{"formula": "gaseous ScH(NHMe)2⁺", "case": "doublet, rearranged, cation of: hydridobis(methylamido)scandium", "xc": "ωB97X-D3(BJ)", "Hirshfeld atomic charge of Sc [e]": 0.68, "Hirshfeld atomic spin population of scandium": 0.95}